First-principles data

first TS in OH⁻-mediated Si-Si bond cleavage of the silicon cluster Si(OH)₃-Si(SiH₃)₃ in water, 3 further explicit waters, etchant at 1 mol/L, associative path; at this point: Si-O forms and H transfer
functional: ωB97M-V/SMD//B3LYP-D4
WBI(Si–Si_leaving): 0.84
IAO partial charge of the central Si: 1.56 e
IAO charge q(Si) of the leaving atom: -0.27 e
forming-bond Si–O Wiberg index: 0.22

intermediate in the aqueous cleavage of the Si-Si bond of SiH2(SiH3)-SiH3 (a cluster model of silicon) by HF, 2 further explicit waters, etchant at 1 mol/L, associative path; at this point: adduct
functional: ωB97M-V/SMD//B3LYP-D4
WBI(Si–Si_leaving): 0.77
IAO partial charge of the central Si: 0.61 e
IAO charge q(Si) of the leaving atom: 0.17 e
Si-F WBO (newly formed bond): 0.35

first activated complex in the wet oxidation of the Si-Si bond of silicon cluster Si(SiH₃)F₂-SiH₃ by H₂O₂ in aqueous solution, 2 further explicit waters, etchant at 1 mol/L, multistep oxidation; at this point: Si-O forms and H transfer
functional: ωB97M-V/SMD//B3LYP-D4
WBI(Si–Si_leaving): 0.91
IAO partial charge of the central Si: 1.14 e
IAO charge q(Si) of the leaving atom: 0.32 e
forming-bond Si–O Wiberg index: 0.40

the first intermediate in the aqueous cleavage of the Si-Si bond of SiF3-SiH(SiH3)2 (a cluster model of silicon) by HF, 3 further explicit waters, etchant at 1 mol/L, associative path; at this point: adduct
functional: ωB97M-V/SMD//B3LYP-D4
WBI(Si–Si_leaving): 0.88
IAO partial charge of the central Si: 1.71 e
IAO charge q(Si) of the leaving atom: -0.09 e